Calculations on iron substituting for tungsten next to one hydrogen adatom in free-standing monolayer 2H-WSe2 with HSE06 yield a lowest-energy charge state for a mid-gap Fermi level of 0.00 e, a highest thermodynamically stable charge state of 1 e and a most negative thermodynamically stable charge of -1 e.